Compound; Case; Method; Remark; Transition-state energy relative to the adsorbed reactant [eV]
Rh(acac)2(ad) → Rh(acac)(ad) + acac(ad) on the (100) face of rhodium; acac: acetylacetonate; optB88-vdW//rev-vdW-DF2; "the same calculation in rev-vdW-DF2 missed its lab check; DFT didn't follow the whole path"; 0.73
reaction Ru(Me-amd)2(CO)2* → Ru(Me-amd)2(CO)* + CO* on Ru(10-15) precovered with 5.9 CO per nm²; 1.69 nm² cell, Me-amd: N,N'-dimethylacetamidinate; RPBE//rev-vdW-DF2; "the saddle has no imaginary mode on a rigid slab; the reactant is unbound in this method, so this means little"; 0.36
the reaction Ir(C2H4)2(Cp)* → Ir(C2H4)(Cp)* + C2H4* on Ir(211) precovered with 7.7 CO per nm²; 1.82 nm² cell; r2SCAN+rVV10//rev-vdW-DF2; the same calculation in rev-vdW-DF2 missed its lab check on clean surfaces' barriers; 0.09
H2(ads) → 2 H(ads) on Mo(321) with 10.8 preadsorbed O atoms per nm²; in-plane cell area 1.11 nm²; rev-vdW-DF2; this method missed its lab check on clean surfaces' barriers; 0.20